DFT results

* Ta (Im-3m, cubic), Te_Ta at the unstable stacking fault along the 1/2[1-11] slip path on (110): r2SCAN (remark: not checked against measurements) segregation energy at the site closest to the fault plane (negative = bound) -0.325 eV, change in fault energy per 1% of sites, estimated for a dilute random solid solution -0.6 mJ/m²
* Rh (Fm-3m), Cu on Rh's site at the intrinsic stacking fault on (111): r2SCAN (remark: not checked against measurements) segregation energy at the site closest to the fault plane (negative = bound) -0.141 eV
* BP (F-43m, cubic), Mn substituting for B at the (111) coherent twin boundary, rotation-type twin, total supercell charge -1: PBEsol on r2SCAN geometries (remark: not checked against measurements; the charge may not stay on the guest; the guest's magnetic state differs between sites) dopant segregation energy at the site closest to the fault plane, taken from the side of the polar fault with the lower dopant energy, negative values meaning segregation is favored 0.486 eV
* I-substituted C54-TiSi2(131) (one Ti site, 2.8 Å below the Si/Ti-terminated surface), axis convention a < b < c, I relaxes away from the substitutional site: rev-vdW-DF2 (remark: this method missed its lab check on pure metals; a host atom moved far off its site; metastable, as a structure with a displaced host atom lies over 1 eV lower; reference state: metastable, as a structure with a displaced host atom lies lower) energy of segregation from the corresponding site 4.6 Å deep to this site (negative if favorable) -0.52 eV
* GaAs (F-43m), Al on Ga's site at the extrinsic stacking fault on (111), charge 0: HSE06 on r2SCAN geometries (VASP) (remark: not checked against measurements) segregation energy at the site closest to the fault plane (negative = bound) -0.011 eV
* single Co-for-Al substitution in the uppermost atomic plane of Al(111): r2SCAN+rVV10 on rescaled rev-vdW-DF2 geometries (remark: the same calculation in rev-vdW-DF2 missed its lab check on pure metals; a lower magnetic state may have been missed; reference state: a lower magnetic state may have been missed) energy of segregation from the corresponding site 4.7 Å deep to this site (negative if favorable) 0.28 eV
* WSi2 (I4/mmm, tetragonal), substitutional Zr on the W site at a stacking fault on the (110) plane, R = 1/4[1-11]: r2SCAN (remark: not checked against measurements) segregation energy at the site closest to the fault plane (negative = bound) -0.265 eV, minimum segregation energy among sites near the fault, negative if attractive -0.303 eV
* InN (P63mc), Se on N's site at the I2 stacking fault on (0001), charge +1: HSE06 on r2SCAN geometries (remark: not checked against measurements) dopant segregation energy at the site closest to the fault plane, taken from the side of the polar fault with the lower dopant energy, negative values meaning segregation is favored -0.058 eV, minimum segregation energy over sites near the planar fault, for the side of the polar fault on which the defect has the lower energy, negative if bound to the fault -0.054 eV
* Mo (Im-3m, cubic), Ag_Mo at the unstable stacking fault along the 1/2[1-11] slip path on (110): r2SCAN (remark: not checked against measurements) segregation energy at the site closest to the fault plane (negative = bound) -0.884 eV, change in fault energy per 1% of sites, estimated for a dilute random solid solution -42.7 mJ/m²
* MoSi2 (I4/mmm), Se on Si's site at the stacking fault on (110), with a shift of 1/4[1-11]: r2SCAN (remark: not checked against measurements) segregation energy at the site closest to the fault plane (negative = bound) 0.496 eV, minimum segregation energy among sites near the fault, negative if attractive 0.074 eV
* Nb (Im-3m, cubic), V_Nb at the (112) CTB (coherent twin boundary), after shear displacement parallel to the boundary plane, starting from the ideal structure: RPBE on r2SCAN geometries (remark: not checked against measurements) segregation energy at the site closest to the fault plane (negative = bound) -0.121 eV, minimum segregation energy among sites near the fault, negative if attractive -0.322 eV
* SiC (P63mc, hexagonal), one Si atom replacing one C atom at the (5,3)-type triple Shockley SF on (0001), 4H, Zhdanov sequence towards the Si face, q = 0: PBEsol on rescaled r2SCAN geometries (VASP) (remark: not checked against measurements) segregation energy E_seg from a cubic site in the bulk to the site nearest the stacking-fault plane (negative values indicate attraction) 0.006 eV
* ScAl3 (Pm-3m, cubic), tungsten on a scandium site at an antiphase domain boundary lying on (111), R = 1/2[1-10]: PBEsol on rescaled r2SCAN geometries (VASP) (remark: not checked against measurements; the reference site may not be converged) segregation energy at the site closest to the fault plane (negative = bound) -0.829 eV
* ZnO (P63mc, hexagonal), Na_Zn at the inversion domain boundary with the IDB* structure on the (10-10) plane, in the q = -1 charge state: r2SCAN (remark: not checked against measurements) segregation energy at the site closest to the fault plane (negative = bound) -0.096 eV
* Re (P63/mmc, hexagonal), arsenic on a rhenium site at an I2-type (0001) stacking fault: PBEsol on r2SCAN geometries (remark: not checked against measurements; the reference site may not be converged) segregation energy at the site closest to the fault plane (negative = bound) 0.280 eV, minimum segregation energy among sites near the fault, negative if attractive -0.016 eV
* substitutional Ni impurity at a lattice site 1.9 Å beneath the (100) surface of Pd: RPBE on rescaled rev-vdW-DF2 geometries (remark: the same calculation in rev-vdW-DF2 missed its lab check on pure metals; reference state: magnetic, but relaxed without spin) energy of segregation from the corresponding site 3.9 Å deep to this site (negative if favorable) 0.05 eV
* substitutional Ti on the Si site 3.1 Å below the Ni-terminated δ-Ni2Si(100) surface, axis convention b < a < c: RPBE on rescaled rev-vdW-DF2 geometries (remark: the same calculation in rev-vdW-DF2 missed its lab check on pure metals) energy of segregation from the corresponding site 3.5 Å deep to this site (negative if favorable) -0.03 eV
* Si (Fd-3m, cubic), B_Si at the ESF on the (111) plane, in the q = -1 charge state: PBEsol on rescaled r2SCAN geometries (VASP) (remark: not checked against measurements) segregation energy at the site closest to the fault plane (negative = bound) 0.010 eV, minimum segregation energy among sites near the fault, negative if attractive 0.009 eV
* Cu (Fm-3m, cubic), Cr substituting for Cu at the (111) coherent twin boundary: PBEsol on r2SCAN geometries (remark: not checked against measurements) segregation energy at the site closest to the fault plane (negative = bound) 0.010 eV, minimum segregation energy among sites near the fault, negative if attractive -0.002 eV
* Co/Si-terminated CoSi(100) with one Co atom 0.1 Å below the surface replaced by B: BEEF-vdW on rescaled rev-vdW-DF2 geometries (remark: the same calculation in rev-vdW-DF2 missed its lab check on pure metals) energy of segregation from the corresponding site 4.3 Å deep to this site (negative if favorable) -2.02 eV
* Sn in place of one Si atom 2.7 Å below the Si-terminated IrSi(011) surface, axes b < a < c: RPBE on rescaled rev-vdW-DF2 geometries (remark: the same calculation in rev-vdW-DF2 missed its lab check on pure metals; reference state: a whole plane shifted sideways, so it may depend on the slab's size) energy of segregation from the corresponding site 4.5 Å deep to this site (negative if favorable) -0.06 eV
* Pt (Fm-3m), Cu on Pt's site at the coherent twin boundary on (111): r2SCAN (remark: not checked against measurements) segregation energy at the site closest to the fault plane (negative = bound) 0.045 eV, minimum segregation energy among sites near the fault, negative if attractive -0.016 eV
* AlNi (Pm-3m, cubic), copper on a nickel site at an antiphase domain boundary lying on (112), R = 1/2[11-1]: RPBE on r2SCAN geometries (remark: not checked against measurements) segregation energy at the site closest to the fault plane (negative = bound) -0.257 eV
* AlN (P63mc, hexagonal), As_Al at the inversion domain boundary with the IDB* structure on the (10-10) plane, in the q = 0 charge state: HSE06 on r2SCAN geometries (remark: not checked against measurements) segregation energy at the site closest to the fault plane (negative = bound) -0.149 eV
* InP (F-43m, cubic), substitutional Sc on the In site at the (111) intrinsic stacking fault, in the q = 0 charge state: HSE06 on r2SCAN geometries (VASP) (remark: not checked against measurements) segregation energy at the site closest to the fault plane (negative = bound) -0.053 eV
* BN (F-43m), Mg on B's site at the coherent twin boundary on (111), a rotation twin, charge -1: r2SCAN (remark: not checked against measurements) dopant segregation energy at the site closest to the fault plane, taken from the side of the polar fault with the lower dopant energy, negative values meaning segregation is favored -0.128 eV, minimum segregation energy over sites near the planar fault, for the side of the polar fault on which the defect has the lower energy, negative if bound to the fault -0.339 eV
* Ge (Fd-3m, cubic), Se_Ge at the ESF on the (111) plane, in the q = 0 charge state: PBEsol on rescaled r2SCAN geometries (VASP) (remark: not checked against measurements; the reference site may not be converged) segregation energy at the site closest to the fault plane (negative = bound) -0.141 eV
* AlAs (F-43m, cubic), zinc on an aluminum site at an antiphase domain boundary lying on (110), translated along the interface relative to the ideal geometry, total charge -1: PBEsol on r2SCAN geometries (remark: not checked against measurements; the reference site may not be converged) segregation energy at the site closest to the fault plane (negative = bound) 0.030 eV, minimum segregation energy among sites near the fault, negative if attractive -0.057 eV
* Ru (Fm-3m, cubic), substitutional Be on the Ru site at the (111) intrinsic stacking fault: RPBE on rescaled r2SCAN geometries (VASP) (remark: not checked against measurements) segregation energy at the site closest to the fault plane (negative = bound) 0.106 eV, minimum segregation energy among sites near the fault, negative if attractive -0.061 eV
* Zr (P63/mmc, hexagonal), iridium on a zirconium site at an I2-type (0001) stacking fault: PBEsol on r2SCAN geometries (remark: not checked against measurements; the reference site may not be converged; a lower structure may be missing) segregation energy at the site closest to the fault plane (negative = bound) -0.094 eV, minimum segregation energy among sites near the fault, negative if attractive -0.298 eV
* Ag (Fm-3m, cubic), P_Ag at the unstable stacking fault along the 1/6[11-2] slip path on (111): PBEsol on r2SCAN geometries (remark: not checked against measurements) segregation energy at the site closest to the fault plane (negative = bound) -0.083 eV
* Si/Ti-terminated Ti5Si3(0001) with one Ti atom 0.2 Å below the surface replaced by Cl, Cl shifts off the site during geometry optimization: rev-vdW-DF2 (remark: this method missed its lab check on pure metals; reference state: not fully relaxed) energy of segregation from the corresponding site 5.1 Å deep to this site (negative if favorable) -2.42 eV